DFT results

formula & case & theory & length of its F-Al bond to the surface (before the kick) [Å] & Bader charge of the kicked F (before the kick) [e] & mean Bader charge of the Al bonded to it (before the kick) [e] \\
\hline
initially clean Al(110) with 1.1 F atoms added per nm² & recoil ejection of F from the surface, outward normal impulse on an outermost fluorine atom bound to 1 surface aluminum atom, 0.90 nm² simulation cell at 0 K & r2SCAN meta-GGA & 1.68 & -0.89 & 0.88 \\